When Mn2Pt (I4/mmm) is calculated with DFT-r2SCAN, the ΔH_f is -0.53 eV/atom.

We ran DFT-r2SCAN on cubic TiRu3B (Pm-3m) and found that its ΔH_f is -0.34 eV/atom.

When KScBr4 (Pmmn) is calculated with DFT-r2SCAN, the ΔH_f is -1.81 eV/atom.

When tetragonal Cs2AuInCl6 (I4/mmm) is calculated with r2SCAN+rVV10, the ΔH_f is -1.61 eV/atom.

When monoclinic MgCr2O4 (P2/m) is calculated with r2SCAN+U, the ΔH_f is -2.50 eV/atom. Measurements on MgCr2O4 (spinel, Fd-3m) find a formation enthalpy of -1771.1 kJ/mol (298 K).

When cubic Cs2HgCdF6 (Fm-3m) is calculated with DFT-r2SCAN, the ΔH_f is -2.46 eV/atom.

We ran r2SCAN+rVV10 on Ag2ZnHfTe4 (P-42m) and found that its ΔH_f is -0.48 eV/atom.

We ran DFT-r2SCAN on monoclinic EuSb2TeO8 (C2) and found that its ΔH_f is -1.79 eV/atom.

We ran DFT-r2SCAN on monazite-type CaSO4 (P21/c) and found that its ΔH_f is -2.38 eV/atom. When CaSO4 (anhydrite, Cmcm) is measured, the formation enthalpy is -342.4 kcal/mol (298 K).

We ran DFT-r2SCAN on orthorhombic Rb2CoSe2 (Ibam) and found that its ΔH_f is -0.99 eV/atom.

When matlockite-type PbBrF is calculated with PBE0, the ΔH_f is -1.74 eV/atom.

When monoclinic Al(OH)F2·H2O (C2/m) is calculated with r2SCAN+rVV10, the ΔH_f is -2.24 eV/atom.

We ran r2SCAN+U+rVV10 on triclinic K2MnF5 (P-1) and found that its ΔH_f is -2.98 eV/atom.

We ran r2SCAN+U on monoclinic KCuCoF7 (Pc) and found that its ΔH_f is -2.18 eV/atom.

When triclinic (POCl3)(PO2Cl3) (P1) is calculated with r2SCAN+D4, the ΔH_f is -1.15 eV/atom.

When cubic CaTiO3 (Fd-3m) is calculated with DFT-r2SCAN, the ΔH_f is -3.06 eV/atom. Measurements on CaTiO3 (Pnma) find a formation enthalpy of -1660 kJ/mol (298 K).

When Ni5P (Cmcm) is calculated with DFT-PBE, the ΔH_f is -0.28 eV/atom.

When tetragonal Tl2ZnSiSe4 (I-4) is calculated with r2SCAN+rVV10, the ΔH_f is -0.56 eV/atom.

We ran r2SCAN+rVV10 on orthorhombic LuAuTe2 (Pna21) and found that its ΔH_f is -0.95 eV/atom.

We ran DFT-r2SCAN on NaAgS (P4/nmm) and found that its ΔH_f is -0.66 eV/atom.

We ran rev-vdW-DF2 on Pt3Br2Cl4 (Immm) and found that its ΔH_f is -0.34 eV/atom.

When cubic Rb2Se is calculated with DFT-PBE, the ΔH_f is -1.06 eV/atom.

When tetragonal SrSmNiO4 (I4mm) is calculated with DFT-PBE, the ΔH_f is -2.32 eV/atom.

When orthorhombic ZrI2 (Pmn21) is calculated with r2SCAN+D3, the ΔH_f is -1.04 eV/atom. In experiments on ZrI2 (phase not stated), the formation enthalpy is -62 kcal/mol, or -0.896 eV/atom (298 K).